DFT results

Formula	Space group	Functional	Remark	Net magnetic moment [μB per atom]
Hf2ZrGe3	Pnma	r2SCAN	-	0.0
ErCuO2	P63/mmc	r2SCAN	4f moments left out	0.0
TbScPd	I41/amd	r2SCAN	4f moments left out	0.0
Ti3GeO8	C2/m	HSE06	-	0.0
Pb2TaF9	P213	r2SCAN+rVV10	-	0.0
PbLu6Bi9Te24	R3m	r2SCAN+rVV10	-	0.0
Ti4Ni2C3	P-3m1	r2SCAN	the magnetic order is undecided	0.0
Hg2In8SnSe3S13	R3m	r2SCAN	-	0.0
NaBaHfTaO6	F-43m	HSE06	-	0.0
Mg3NF3	Pm-3m	r2SCAN	-	0.0
AlTa2N3	P63/mmc	r2SCAN	-	0.0
sodium uranate(V)	Pnma	r2SCAN	-	0.0
Pt3Si	C2/m	r2SCAN	-	0.0
Eu6TeO12	R-3	r2SCAN	-	1.9
copper indium telluride	I-42d	HSE06+D3	-	0.0
LiCu4Cd10Ga5S20	I-4	r2SCAN	-	0.0